First-principles data

r2SCAN+rVV10 run on atomic N adsorbed on TiN(111), with a full layer of NH in the places of the next N, coverage 1.08 per nm² (remark: an idealized termination; a bond of the surface opens) finished: adsorbate charge state from Bader charge analysis (net charge, electron gain negative) = -0.99 e, ΔΦ = 0.49 eV, absolute value of the Hirshfeld magnetic moment on the adsorbate = 0.00 μB
rev-vdW-DF2 run on Si-terminated TiSi(210) (lattice constants b < c < a) with adsorbed SiBr (remark: some starts fell apart, so it may be short-lived) finished: sum of net atomic Bader charges over the adsorbate = -0.42 e, change in work function due to adsorption of one adsorbate per 0.97 nm² = 0.11 eV, highest-frequency harmonic mode of the adsorbate = 281 cm-1